Calculations on monoclinic ZrY<sub>2</sub>SiO<sub>7</sub> (Cm, No. 8) with BLYP+U yield a theoretical VBM–CBM gap of 4.8 eV.

As measured, Si3N4 (amorphous) has a band gap of 5.0 eV (298 K). With PBE, we obtain for beta-silicon nitride a theoretical VBM–CBM gap of 4.3 eV.

Calculations on hexagonal HgPbSeTe (P6<sub>3</sub>mc, No. 186) (+2.4% isotropic strain within the (0001) plane) with r²SCAN+D3(BJ) yield a theoretical VBM–CBM gap of 0.4 eV.

Calculations on monoclinic Cd<sub>3</sub>MgS<sub>2</sub>Se<sub>2</sub> (Cm, No. 8) (ε<sub>biax</sub> = -3% in the (001) plane, all other strains zero) with PBEsol yield a theoretical VBM–CBM gap of 1.0 eV.

With PBE+U, we obtain for rhombohedral Co<sub>3</sub>FeS<sub>8</sub> (R-3, No. 148) a theoretical VBM–CBM gap of 0.0 eV.

With PBEsol, we obtain for monoclinic SnGaYMgN<sub>4</sub> (Pm, No. 6) a theoretical VBM–CBM gap of 0.8 eV.

Measurements on unstrained HfAl3 (I4/mmm) find a band gap of 0 eV (metallic, no gap). Calculations on D023 HfAl3 (I4/mmm) (+2% uniaxial strain along [001], other dimensions held) with PBE yield a theoretical VBM–CBM gap of 0.0 eV.

With PBEsol, we obtain for orthorhombic MoTa<sub>2</sub>CN<sub>2</sub> (Amm2, No. 38) ([001]–[100] shear strain: +2.4%) a theoretical VBM–CBM gap of 0.0 eV.